Simulation summary

formula	space group	case	theory	remark	result
InGaZnO4	P2/m	interstitial N, with its cations ordered, in its lowest form at each charge	hybrid DFT (HSE06)	the supercell may bias an open shell's anisotropy; not checked against measurements	ε(+2/0) − E_VBM at ΔV/V = -1.5% (hydrostatic) 1.870 eV; ε(+2/0) − E_VBM at ΔV/V = +1.5% (hydrostatic) 1.959 eV; Fermi level above EV at which the stable charge state changes between +2 and 0, with -2% biaxial strain in the (001) plane 1.999 eV; Fermi level above EV at which the stable charge state changes between +2 and 0, with +2% biaxial strain in the (001) plane 1.872 eV; (+2/0) charge transition level above the VBM at -1% strain under uniaxial stress along [100] 1.890 eV; (+2/0) charge transition level above the VBM at +1% strain under uniaxial stress along [100] 1.940 eV
amorphous SiO2 with 4.1 OH groups/nm²	-	C atom (in C4H11OSi; bonded to 2 H, O and C) of the adsorbed product of the step O-H* + SiMe3(OEt) → O-SiMe2(OEt)* + CH4, adsorption density 0.69 nm⁻²	HSE06 ΔSCF on r2SCAN+rVV10 geometries	not checked against measurements; one small patch, and a learned potential made the glass; the surface is metastable, as it has a lower form; the product may have lower forms	core-level C 1s binding-energy shift (relative to C bonded to 2 H, O and C in gaseous SiMe3(OEt)) 0.04 eV
single gas-phase pair of neutral Fe and Se atoms	-	lowest-energy electronic solution found, head-on encounter, energy as ECM	scalar-relativistic MP2	not checked against measurements	internuclear separation at closest approach for E = 1 eV 1.681 Å; internuclear separation at closest approach for E = 3 eV 1.606 Å; internuclear separation at closest approach for E = 300 eV 0.786 Å; internuclear separation at closest approach for E = 1000 eV 0.557 Å
*HCN → *CN + *H over Ru(0001)	-	-	harmonic transition-state theory on optB88-vdW//rev-vdW-DF2	the same calculation in rev-vdW-DF2 missed its lab check on barriers	log10(kf/s⁻¹) at 200 °C 6.8; log10(kf/s⁻¹) at 300 °C 8.1; log10(kf/s⁻¹) at 400 °C 8.9; log10 of the site-normalized backward rate constant in s⁻¹ at unit coverages, 300 °C 5.8; base-10 logarithm of the reactive sticking coefficient at 300 °C 0.0
Li2AuGa	F-43m	-	r2SCAN (VASP)	not checked against measurements	ρ₀ × λ, isotropic constant electron mean free path 8.98 ×10⁻¹⁶ Ω m²
loss of F⁻ on electron attachment to an isolated CH2=CF molecule to leave neutral CH2C	-	parent molecule: 1-fluorovinyl radical	CCSD(T)//ωB97X-D3(BJ)	not checked against measurements	thermodynamic threshold energy at 0 K 0.49 eV
initially clean amorphous Al2O3 after adsorption of 0.9 HF/nm²	-	in-plane supercell area: 1.11 nm2	r2SCAN+rVV10	a rebuilt layer, which a real surface needn't reach; one patch of a glass that a learned potential made	nbb,broken per simulation cell 1
monoclinic P21/c Hf0.5Zr0.5O2 with 3.12% cation-site Mg doping and 1.56% of O sites vacant for charge compensation	-	in-plane cell vectors of the polar phase's (111) plane scaled by +1% biaxial strain, own orientation of lowest energy, one special quasi-random Zr16Hf15MgO63 cell	r2SCAN+rVV10	-	average volume per cation 33.12 Å³; average in-plane stress (positive = tensile, negative = compressive) -4.9 GPa
TiCl4 + AlI3 → TiCl3I + AlClI2 (gas-phase ligand exchange)	-	-	PBE0-D3(BJ)//ωB97X-D3(BJ)	not checked against measurements	ΔHr(T = 298 K) 1.9 kJ/mol
glassy AlN	-	one Kr atom, site of lowest insertion energy in one supercell, nearest atom of the unperturbed glass 1.98 Å from its center, tightest contact Kr–N 2.63 Å, thermal motion neglected	r2SCAN+rVV10	a learned potential made the glass; bonds of the glass change	harmonic vibrational frequency of the guest's highest mode with the glass atoms frozen 210 1/cm; 2nd highest harmonic frequency of the guest (host atoms fixed) 170 1/cm; 3rd highest harmonic eigenfrequency of the guest with the glass immobilised 130 1/cm
monoclinic arsenic selenide	-	hafnium atom occupying an arsenic lattice site, occupying the 4e lattice site, which has 3 selenium nearest neighbours at 2.42 Å on average, grown to best favour this defect, with hafnium and arsenic chemical potentials of -4.17 eV and 0 eV measured from their elemental values	r2SCAN+rVV10 with HSE06 band edges	not checked against measurements	charge-state +1 formation energy (EF at the VB maximum) 0.97 eV; charge-state 0 formation energy (EF at the VB maximum) 2.25 eV; charge-state -2 formation energy (EF at the VB maximum) 5.49 eV; charge-state -3 formation energy (EF at the VB maximum) 7.25 eV; energy of defect formation with the Fermi level at the gap centre 1.97 eV
bixbyite indium(III) oxide	Ia-3	migration of the germanium interstitial, path: the lowest for long-range travel, charge +4	DFT (r2SCAN)	depends on the cell's size; a rival form or path lies close; not checked against measurements	lowest principal value of the elastic dipole difference, saddle point minus orientation-averaged ground state (positive = expansive) -20.5 eV; intermediate principal value of the saddle-point elastic dipole tensor relative to the orientation-averaged ground state (positive = expansive) 0.2 eV; largest principal value of the saddle-point elastic dipole tensor relative to the orientationally averaged ground-state dipole tensor (positive for lattice expansion) 6.9 eV
a-InGaZnO (In:Ga:Zn = 10:1:1)	-	Zn atom (neighbours O at 2.01, 2.04, 2.05, 2.17 and 2.18 Å; nearest metal In at 2.98 Å), pristine, quenched model 2	r2SCAN ΔSCF	not checked against measurements; a learned potential made the glass	ΔEB(Zn 2p) with respect to the pristine-film Zn average 0.19 eV
cubic diamond (carbon)	-	complex formed by substitutional boron and a single vacancy, charge -1, spin 1, about C3v symmetry, nucleus: C with 3 C at 1.50 to 1.51 Å, with the most spin, mean of 3 alike	PBEsol on HSE06 geometries	-	isotropic HFCC for ¹³C 110 MHz; axial component b of the carbon-13 hyperfine tensor (A∥ = a + 2b) 25.9 MHz; N↑ − N↓ in the atom's Voronoi cell 0.491 electrons
ion-pair production in the gas phase (e + IrCl(OH) → Ir(OH)⁺ + Cl⁻ + e)	-	-	PBE0-D3(BJ)//ωB97X-D3(BJ)	not checked against measurements	thermodynamic threshold energy at 0 K 9.19 eV
c-boron nitride	-	germanium atom occupying a boron lattice site, +1 charge state, 1 × 10²⁰ defects per cm³, at 300 K within the relaxation time approximation, excluding scattering by free carriers	HSE06 (partly with r2SCAN force constants) + T-matrix and Boltzmann transport	the same calculation in r2SCAN missed its lab check on dopants that give free carriers; the defect's scattering is probably a little low; from a small supercell, whose images affect the defect strongly	frequency at which the cumulative κL reaches 50% of its total 11 THz; cutoff phonon mean free path for 50% accumulation of κ_lat 100 nm